{"formula": "InRuNi2C", "sg": "P4/mmm", "xc": "DFT-HSE06", "remark": "without LO-TO splitting", "maximum zone-center phonon frequency (no LO-TO splitting) [cm⁻¹]": 526}